DFT results

When tetragonal BaAu2O2 in I4_1/amd is calculated with LDA, the formation energy per atom is -1.24 eV per atom.
When trigonal RbLiCdF6 in P312 is calculated with vdW-DF-C09, the formation energy per atom is -2.09 eV per atom.
We ran rSCAN on monoclinic SrGe2Br6 in C2/m (remark: doubtful: it includes the strain energy of another functional's geometry) and found that its formation energy per atom is -1.26 eV per atom.
We ran MS0 on HfNbSe3Te in P3m1 (remark: doubtful: it includes the strain energy of another functional's geometry) and found that its formation energy per atom is -0.90 eV per atom.
We ran GGA-PBEsol on orthorhombic TaHfMo2P4 in Pmm2 and found that its formation energy per atom is -0.93 eV per atom.
We ran HSE06 on tetragonal Sr3CaMg2 in P4/mmm (remark: doubtful: it includes the strain energy of another functional's geometry) and found that its formation energy per atom is -0.03 eV per atom.
When rhombohedral InGa6P7 in R3m is calculated with PET-OMAD-S (machine-learned potential), the formation energy per atom is -0.36 eV per atom.
When cubic Zr2MoPt in Fm-3m is calculated with mBEEF, the formation energy per atom is -0.65 eV per atom.
We ran LDA on As2S2Se in R-3m and found that its formation energy per atom is -0.16 eV per atom.
We ran GGA-PBEsol on Mo8Al3B in P422 and found that its formation energy per atom is -0.01 eV per atom.
We ran GGA-PBEsol on rhombohedral In2Ga5N7 in R3m and found that its formation energy per atom is -0.35 eV per atom.
We ran GGA-PBEsol on cubic Na2AgSn in F-43m and found that its formation energy per atom is -0.14 eV per atom.
We ran HSE06 on tetragonal SrTa2Pt2 in I4/mmm (remark: doubtful: it includes the strain energy of another functional's geometry) and found that its formation energy per atom is -0.40 eV per atom.
When rhombohedral Ca2SbI in R-3m is calculated with GGA-PBEsol, the formation energy per atom is -1.34 eV per atom.
When monoclinic H2AlCoO4 in Cm is calculated with LDA (remark: doubtful: it includes the strain energy of another functional's geometry), the formation energy per atom is -1.97 eV per atom.
We ran r²SCAN on tetragonal HfNbSn in I4/mmm and found that its formation energy per atom is -0.35 eV per atom.